First-principles data

| Compound | Symmetry | Case | Theory | Remark | Result |
|---|---|---|---|---|---|
| trigonal silver gallium oxide | No. 156 | neutral vacant Ag site, periodic cell with 36 atoms | DFT (r2SCAN) | doubtful | D(E) averaged from about 0.4 eV below to about 0.4 eV above EF 0.225 states/eV per atom |
| WC-type tantalum carbide | - | neutral interstitial H atom, periodic cell with 36 atoms | DFT (LDA) | - | D(E) averaged from about 0.4 eV below to about 0.4 eV above EF 0.660 states/eV per atom |
| Ti3NbN4 | Cmmm | C substituting for N (next to 1 Nb and 5 Ti), 6.25% C | DFT-PBEsol | - | D(E) averaged from about 0.4 eV below to about 0.4 eV above EF 0.411 states/eV per atom |
| cubic tantalum | No. 229 | - | DFT-PBE | - | D(E) averaged from about 0.4 eV below to about 0.4 eV above EF 1.315 states/eV per atom |
| orthorhombic tantalum molybdenum sulfide TaMo3S8 | No. 25 | - | DFT (LDA) | - | D(E) averaged from about 0.4 eV below to about 0.4 eV above EF 0.230 states/eV per atom |
| TiRu2GeO8 | Immm | - | DFT (r2SCAN) | - | D(E) averaged from about 0.4 eV below to about 0.4 eV above EF 0.233 states/eV per atom; spin polarisation in the vicinity of the Fermi level -68.08 %; maximum spin magnetic moment on a single atom 1.460 Bohr magnetons |
| ZrCoH3 | Cmcm | - | DFT-PBE | - | D(E) averaged from about 0.4 eV below to about 0.4 eV above EF 0.453 states/eV per atom |
| TiTaCN | R3m | neutral Ti vacancy, 28-atom cell | DFT (r2SCAN) | - | D(E) averaged from about 0.4 eV below to about 0.4 eV above EF 0.246 states/eV per atom |
| rhombohedral tungsten titanium carbide WTiC2 | No. 166 | - | WC | - | D(E) averaged from about 0.4 eV below to about 0.4 eV above EF 0.344 states/eV per atom |
| trigonal tantalum molybdenum nitride TaMoN2 | No. 156 | - | DFT-PBEsol | - | D(E) averaged from about 0.4 eV below to about 0.4 eV above EF 0.316 states/eV per atom |
| hexagonal niobium rhenium silicide NbReSi | No. 189 | - | DFT (r2SCAN) | - | D(E) averaged from about 0.4 eV below to about 0.4 eV above EF 0.542 states/eV per atom |
| hexagonal HfSSe | No. 187 | substitutional Te impurity at the Se site, sublattice concentration 1/8 | r2SCAN+D3(BJ) | doubtful: the average over energy may be far from the value at the Fermi level itself, and can even change the other way | D(E) averaged from about 0.4 eV below to about 0.4 eV above EF 0.161 states/eV per atom |